According to r2SCAN+rVV10, a Ta atom occupying an In lattice site (Ta_In) (6-fold site) in Pt2In3 (P-3m1) (1 in 18) has a substitutional energy of 1.13 eV.